* the gas-phase dissociation CBrI⁻ → CI + Br⁻: ωB97M-V//ωB97X-D3(BJ) (remark: not checked against measurements) dissociation energy at 0 K 1.51 eV